Calculated properties

La2 Pt4 Sb3 Sn1 (P-4m2, tetragonal) / r²SCAN / electron occupation of the 5p subshell per antimony atom 3.4 / antimony 5p band centre (filled states only, Fermi level at zero) -4.20 eV
Mn3Al2Si3O12 garnet / r2SCAN+U / electron occupation of the 3d subshell per manganese atom 5.2 / band center ε_3d − E_VBM of occupied Mn states -1.99 eV / electron occupation of the 3p subshell per aluminum atom 0.7 / band center ε_3p − E_VBM of occupied Al states -5.59 eV / electron occupation of the 3p subshell per silicon atom 0.9 / band center ε_3p − E_VBM of occupied Si states -5.38 eV
AgAlBrCl3 (P1) / r2SCAN+rVV10 / electron occupation of the 4d subshell per silver atom 9.9 / band center ε_4d − E_VBM of occupied Ag states -1.46 eV / electron occupation of the 3p subshell per aluminum atom 1.5 / electron occupation of the 4p subshell per bromine atom 5.4 / band center ε_4p − E_VBM of occupied Br states -1.84 eV / electron occupation of the 3p subshell per chlorine atom 5.5
Fe3 Ge1 Sn1 (R-3m, rhombohedral) / r²SCAN / electron occupation of the 4s subshell per germanium atom 1.6 / germanium 4s band centre (filled states only, Fermi level at zero) -9.24 eV / electron occupation of the 4p subshell per germanium atom 3.1 / germanium 4p band centre (filled states only, Fermi level at zero) -3.87 eV
Co1 Nb2 O6 (P42/mnm, tetragonal) / r2SCAN+U / electron occupation of the 3d subshell per cobalt atom 7.1 / band center ε_3d − E_VBM of occupied Co states -2.37 eV / electron occupation of the 4d subshell per niobium atom 2.4 / band center ε_4d − E_VBM of occupied Nb states -4.28 eV / electron occupation of the 2p subshell per oxygen atom 4.9 / band center ε_2p − E_VBM of occupied O states -2.95 eV
ordered Mg0.5Hg0.5Te (I-42d, tetragonal) / r2SCAN+rVV10 / electron occupation of the 5d subshell per mercury atom 10 / band center ε_5d − E_VBM of occupied Hg states -6.51 eV / electron occupation of the 5s subshell per tellurium atom 1.9 / band center ε_5s − E_VBM of occupied Te states -10.71 eV / electron occupation of the 5p subshell per tellurium atom 5.1 / band center ε_5p − E_VBM of occupied Te states -1.86 eV
Bi2 Ir1 Sc4 (I4/mcm, tetragonal) / r²SCAN / electron occupation of the 3d subshell per scandium atom 1.8 / scandium 3d band centre (filled states only, Fermi level at zero) -1.82 eV / electron occupation of the 5d subshell per iridium atom 8.0 / iridium 5d band centre (filled states only, Fermi level at zero) -3.11 eV / electron occupation of the 6s subshell per bismuth atom 1.7 / bismuth 6s band centre (filled states only, Fermi level at zero) -10.70 eV
Ga3 In4 Sr2 Zn1 (P-4m2, tetragonal) / r²SCAN / electron occupation of the 4s subshell per gallium atom 1.1 / gallium 4s band centre (filled states only, Fermi level at zero) -6.59 eV / electron occupation of the 4p subshell per gallium atom 2.5 / gallium 4p band centre (filled states only, Fermi level at zero) -3.03 eV
Dy1 K3 Pm2 S6 (C2/m, monoclinic) / r2SCAN+rVV10 / electron occupation of the 3p subshell per potassium atom 6.0 / band center ε_3p − E_VBM of occupied K states -12.64 eV / electron occupation of the 5d subshell per promethium atom 1.8 / electron occupation of the 5d subshell per dysprosium atom 1.8 / electron occupation of the 3p subshell per sulfur atom 4.9 / band center ε_3p − E_VBM of occupied S states -1.34 eV
Mo4 Pd1 Ti5 (P4/mmm, tetragonal) / r²SCAN / electron occupation of the 3d subshell per titanium atom 2.8 / titanium 3d band centre (filled states only, Fermi level at zero) -1.53 eV / electron occupation of the 4d subshell per molybdenum atom 5.5 / molybdenum 4d band centre (filled states only, Fermi level at zero) -1.73 eV / electron occupation of the 4d subshell per palladium atom 9.2 / palladium 4d band centre (filled states only, Fermi level at zero) -3.83 eV
La2 Ni1 Pb3 Pt2 Yb1 (Amm2, orthorhombic) / r²SCAN / electron occupation of the 6s subshell per lead atom 1.5 / lead 6s band centre (filled states only, Fermi level at zero) -8.84 eV / electron occupation of the 6p subshell per lead atom 2.7 / lead 6p band centre (filled states only, Fermi level at zero) -2.61 eV
NaMo6Br13 (P-1) / r2SCAN+U+rVV10 / electron occupation of the 4d subshell per molybdenum atom 5.0 / band center ε_4d − E_VBM of occupied Mo states -2.20 eV / electron occupation of the 4p subshell per bromine atom 5.3 / band center ε_4p − E_VBM of occupied Br states -2.64 eV